DFT results

According to MACE-MPA-0 (machine-learned potential), AuBa₂N (Cmcm, #63) (remark: without LO-TO splitting) has a top zone-centre optical mode of 298 cm⁻¹.
At the DFT-PBEsol level, Ti$_{5}$Ni$_{4}$Pt (P4/mmm, #123) (remark: without LO-TO splitting) shows a top zone-centre optical mode of 266 cm⁻¹.